Simulation summary

Crystal & Space group & Case & Method & Result \\
\hline
InGaAlAs3 & P3m1 & silicon substitutional on aluminum, 25% Si & PBE & calculated electronic gap between occupied and empty levels 0.000 eV \\
Li2ZnGeO4 & Pc & nitrogen substitutional on oxygen (site 3 of 4), 6.25% N & HSE06@PBE & calculated electronic gap between occupied and empty levels 2.480 eV; net μ_spin per cell 1 μ_B; largest atomic spin magnetic moment 0.278 μ_B \\